| crystal | system | theory | total intrinsic atomic orbital charge on the outer waters [e] |
|---|---|---|---|
| Sc(NO3)(OH)(H2O)4⁺ (aq) | pentagonal bipyramidal, singlet, ligand bound by 2 O; ligand, in any protonation state: nitrate | ωB97M-V/SMD//B3LYP-D4 with 12 explicit outer waters | 0.31 |
| aqueous species WO2(C3H3O4)2(OH)⁻ | octahedral, singlet, ligand bound by 3 carboxyl O, protonated at carboxyl O ×2; ligand, in any protonation state: malonate | ωB97M-V/SMD//B3LYP-D4 with 12 explicit outer waters | -0.17 |
| [Bi(SO4)(OH)(H2O)6] in water | square antiprismatic, singlet, ligand bound by 1 sulfuryl O; ligand, in any protonation state: sulfate | ωB97M-V/SMD//B3LYP-D4 with 12 explicit outer waters | 0.00 |
| Hf(C9H6NO)(OH)5²⁻ (aq) | pentagonal bipyramidal, singlet, ligand bound by 1 phenolic O and 1 ring N; ligand, in any protonation state: 8-hydroxyquinolinate | ωB97M-V/SMD//B3LYP-D4 with 12 explicit outer waters | -0.88 |